Computed values

Q: What does HSE06 give for Fr2Tl2I3Br (space group Pm) (uniaxial strain ε = +1% along [001])?
A: The calculated smallest direct gap is 3.842 eV.

Task: estimate the HSE06 result for PbSc2SnO6 (space group R3).
Answer: calculated smallest direct gap 3.588 eV

Task: estimate the HSE06 result for Cs4TlBr5 (space group I4) ((001) biaxial strain, ε_∥ = +1%, ε_⊥ = 0).
Answer: calculated smallest direct gap 4.891 eV

Task: estimate the rVV10 result for H2AlCl5 (space group P1).
Answer: calculated smallest direct gap 4.860 eV

Q: What does LDA+SOC give for ZnTe (uniaxial strain ε = +1.5% along [111])?
A: The calculated smallest direct gap is 0.908 eV.
As measured, unstrained ZnTe (F-43m) has a band gap of 2.26 eV (bulk).

Task: estimate the HSE06 result for 2H-SiC (uniaxial strain ε = +1.2% along [1-100]).
Answer: calculated smallest direct gap 5.012 eV
Experimentally, unstrained SiC (cubic, F-43m) has a smallest direct gap of 6.0 eV (300 K).

Task: estimate the r²SCAN result for Ba2CdO3 (space group C2/c).
Answer: calculated smallest direct gap 2.589 eV

Task: estimate the HISS+SOC result for SrBi2O4 (space group C2/m).
Answer: calculated smallest direct gap 4.194 eV

Task: estimate the HSE06 result for CaGaH5 (space group P21).
Answer: calculated smallest direct gap 4.114 eV

Q: What does B1WC give for AlBN2 (space group R3m) (under an applied pressure of 1.5 GPa)?
A: The calculated smallest direct gap is 5.281 eV.

Task: estimate the HSE06 result for GaAl4N2P3 (space group I-4m2) (under biaxial strain of -0.8% in the (001) plane).
Answer: calculated smallest direct gap 0.486 eV, energy relative to the unstrained cell 1.098 meV/atom and mean in-plane stress, positive in tension -1.413 GPa

Task: estimate the evGW0@r2SCAN result for Ba3CdTa2O9 (space group P-3m1).
Answer: calculated smallest direct gap 5.722 eV

Q: What does HSE06 give for Cd2Zn3S2Te3 (space group R3m) ((0001) biaxial strain, ε_∥ = +2.4%, ε_⊥ = 0)?
A: The calculated smallest direct gap is 1.024 eV, the energy relative to the unstrained cell is 10.85 meV/atom and the mean in-plane stress, positive in tension is 2.488 GPa.

Task: estimate the HSE06 result for Cs5AuBr4 (space group I4/mmm).
Answer: calculated smallest direct gap 3.277 eV

Q: What does LDA give for CdGeTeO6 (space group P312)?
A: The calculated smallest direct gap is 2.561 eV.

Task: estimate the r²SCAN result for Be2SeTe (space group I-42d).
Answer: calculated smallest direct gap 2.625 eV